| Formula | Space group | Case | Method | Remark | Result |
|---|---|---|---|---|---|
| 4H-silicon carbide | P6$_3$mc | Ni substituting for Si (Ni$_\text{Si}$), h configuration on the Si sublattice, M(q = 0) = 2 μ_B, M(q = -1) = 3 μ_B | r2SCAN + one-dimensional multiphonon theory with HSE06 coupling | from an extrapolated curve; other routes probably dominate; such values missed their lab check badly, and real capture can be far faster | direct multiphonon capture cross-section at 300 K (hole capture at charge -1) 4.4e-15 cm² |
| InGaZnO$_4$ (amorphous) | - | O atom (bonded to 2 Ga and 1 Zn; 3.65 Å from the defect) at an O vacancy (charge 0; the missing O was bonded to 1 In and 2 Zn; nearest metals Zn at 1.9 Å, In at 1.9 Å, Zn at 2.3 Å, Ga at 2.8 Å and Ga at 3.0 Å) | LAK on r2SCAN geometries | such values missed their lab check; a learned potential made the glass | quadrupole coupling C_Q of ¹⁷O 5.79 MHz |
| α-quartz silica | P3$_2$21 | complex formed by C substituting for O and Hf substituting for Si (C$_\text{O}$–Hf$_\text{Si}$), C1 geometry, q = +1 | RPBE at r2SCAN's lattice | - | bond length C-O (at the defect) 1.372 Å |
| adsorbed NH$_2$ layer on the Si-terminated (210) surface of TiSi (lattice constants b < c < a) | - | lateral cell area: 0.97 nm² | optB88-vdW//rev-vdW-DF2 | not checked against measurements; the surface itself rearranges; at best metastable in rev-vdW-DF2 | mean formation energy per adsorbate (14.4 per nm², against NH3(g) and H2(g)) -0.17 eV |
| gas-phase ion-pair formation e⁻ + Ir(C5Me5)(CO) → Ir(CO)⁻ + C5Me5⁺ + e⁻ | - | - | B2GP-PLYP-D3(BJ)//ωB97X-D3(BJ) | not checked against measurements; a ground state's spin is unsure | thermochemical threshold energy at 0 K 8.75 eV |
| pristine Cu(110) | - | recoil ejection of Cu from the surface, kick 25° from the outward normal at a random open azimuth to the Cu atom, which has 7 Cu-Cu bonds to the surface and is outermost, 0.72 nm² cell at 0 K, one trajectory after a recoil of 6.516 eV | r2SCAN molecular dynamics | - | force pulling the Cu back (at 13.26 fs) 1.28 eV/Å; force pulling the Cu back (at 26.16 fs) 1.62 eV/Å; force pulling the Cu back (at 42.32 fs) 1.82 eV/Å; force pulling the Cu back (at 57.3 fs) 1.45 eV/Å; force pulling the Cu back (at 78.98 fs) 1.37 eV/Å; force pulling the Cu back (at 102.49 fs) 1.14 eV/Å |
| Cl adatom on hcp Ru(11$\bar{2}$0), one per simulation cell | - | slab cell with in-plane area A = 80 Å^2 | PBEsol + Boltzmann transport | the same calculation in r2SCAN missed its lab check | diffuseness 1 - p of electron scattering (share of drift momentum lost, 0 if specular) 0.723; added resistivity times thickness per surface of a thick film (averaged over current directions) 5.59 μΩ cm nm; added resistivity times thickness per surface of a thick film (current along [0001]) 3.01 μΩ cm nm; added resistivity times thickness per surface of a thick film (current along [1-100]) 8.17 μΩ cm nm; diffuse-scattering cross-section per defect 8.4 Å²; rise in resistivity times thickness over the clean surface's, scaled to one defect per nm² 0.65 μΩ cm nm |
| AlCl3/monolayer MoS2, freestanding | - | molecular adsorbate, areal density 0.72 nm⁻² | r2SCAN+rVV10 | - | shortest bond from adsorbate Al to surface S 2.52 Å; largest change in Al-Cl bond length on adsorption 0.031 Å |